Formula; Case; Functional; Remark; E_seg relative to a bulk NiSi₂ interstitial site (negative = bound) [eV]
interstitial O at the coincidence heterointerface joining Si-terminated NiSi₂(111) to N-terminated TiN(111); most stable interstitial site, one solute atom per 0.88 nm², matched at 7:12 surface cells, rotated by 10.9°, TiN strained by -2.8% and -2.8%; r2SCAN; "not checked against measurements; an idealized interface, with no sites tried inside the TiN"; -1.76